compound & symmetry & method & remark & result \\
\hline
Ba$_3$Sc$_2$S$_6$ & I4/mmm, tetragonal & r²SCAN + SOC & - & undoped conductivity over relaxation time (600 K) 1.1e-05 ×10¹⁸ per Ω m s \\
CdC6O4Cl2·3H2O & C2/c & r²SCAN + SOC & The undoped crystal's own electrons and holes change the coefficient by 10 μV/K or more up to 10¹⁸ per cm³ at 900 K, and the second set's often at heavier doping and lower temperature too. Those values hang on the gap, and on giving electrons and holes the same relaxation time. r2SCAN usually makes a gap too narrow. HSE06 gives these bands a gap of 2.11 eV; The holes are so heavy that they may hop rather than move in bands, which the calculation assumes & undoped conductivity over relaxation time (best conducting, 600 K) 2.1e-05 ×10¹⁸ per Ω m s; undoped conductivity over relaxation time (second, 600 K) 1.4e-05 ×10¹⁸ per Ω m s; undoped conductivity over relaxation time (third, 600 K) 9.3e-06 ×10¹⁸ per Ω m s \\
scandium sesquisulfide & Fddd, orthorhombic & r²SCAN + SOC & - & undoped conductivity over relaxation time (600 K) 1.7e-05 ×10¹⁸ per Ω m s \\
K$_2$PtTe$_2$ & Immm, orthorhombic & HSE06 + SOC & - & undoped conductivity over relaxation time (a, 600 K) 3.1e-05 ×10¹⁸ per Ω m s; undoped conductivity over relaxation time (a, 900 K) 0.0052 ×10¹⁸ per Ω m s; undoped conductivity over relaxation time (b, 600 K) 4.2e-05 ×10¹⁸ per Ω m s; undoped conductivity over relaxation time (b, 900 K) 0.0060 ×10¹⁸ per Ω m s; undoped conductivity over relaxation time (c, 600 K) 3.6e-07 ×10¹⁸ per Ω m s; undoped conductivity over relaxation time (c, 900 K) 5.2e-05 ×10¹⁸ per Ω m s \\
silver orthoarsenate & C2/c, monoclinic & HSE06 + SOC & - & undoped conductivity over relaxation time (best conducting, 600 K) 4.3e-05 ×10¹⁸ per Ω m s; undoped conductivity over relaxation time (second, 600 K) 2.7e-05 ×10¹⁸ per Ω m s; undoped conductivity over relaxation time (third, 600 K) 1.8e-05 ×10¹⁸ per Ω m s \\
Cu$_3$VTe$_3$S & R3m, rhombohedral & HSE06 + SOC & - & undoped conductivity over relaxation time (600 K) 0.00060 ×10¹⁸ per Ω m s; undoped conductivity over relaxation time (900 K) 0.027 ×10¹⁸ per Ω m s \\
CuNb13O33 & C2/m & HSE06 + SOC & - & undoped conductivity over relaxation time (900 K) 3.1e-05 ×10¹⁸ per Ω m s \\
2H ε-gallium(II) selenide & - & r²SCAN + SOC & - & undoped conductivity over relaxation time (600 K) 5e-06 ×10¹⁸ per Ω m s \\